Task: estimate the r²SCAN result for HfNiB3 (Cmcm).
Answer: DOS at E_F 0.27 per eV per atom

Q: What does r²SCAN give for Hf2Co2Ga (Immm)?
A: The DOS at E_F is 0.57 per eV per atom.

Q: What does r²SCAN give for Ca2Pd2Pt2As3 (I-4m2)?
A: The DOS at E_F is 0.36 per eV per atom.

Q: What does r²SCAN give for SrRh2Zn3 (Cmcm)?
A: The DOS at E_F is 0.36 per eV per atom.

Task: estimate the r²SCAN+rVV10 result for Zn4InSe5 (R3m).
Answer: DOS at E_F 0.099 per eV per atom

Q: What does r²SCAN give for CeCuIn (P-62m)?
A: The DOS at E_F is 0.74 per eV per atom.

Q: What does r²SCAN give for Sr2Pt4ZnIn3 (P-4m2)?
A: The DOS at E_F is 0.42 per eV per atom.

Q: What does r²SCAN give for VCoCuAl (F-43m)?
A: The DOS at E_F is 0.18 per eV per atom.